Calculated properties

titanium diantimonide in I4/mcm, tetragonal
functional: r2SCAN meta-GGA
density: 7.44 g/cm³
energy above competing phases: -39 meV/atom
cohesive energy: 3.68 eV/atom
states at Fermi level: 0.18 per eV per atom